Computed values

Ruddlesden-Popper Ba2SnO4 (I4/mmm), (100) surface, 10.4 Å film; r2SCAN; electron affinity 1.81 eV
wurtzite-stannite copper cadmium germanium sulfide; HSE06; calculated widest gap near the Fermi level 1.718 eV; calculated gap between filled and empty levels 1.718 eV; vs measured: band gap = 2.05 eV (orthorhombic)
NiRu4Hf5 (P4/mmm), (110) slab, film 4.5 angstroms in thickness; r2SCAN (remark: doubtful); density of states within about 0.2 eV of the Fermi level 0.553 states/eV per atom
TaZr2S5Te (Cm); r2SCAN+D3(BJ); density 5.170 g/cm³; mean distance to the nearest neighbour 2.540 Å; lattice constant a 18.76 Å; lattice constant b 3.588 Å; lattice constant c 6.215 Å; β of the conventional cell 90.21 °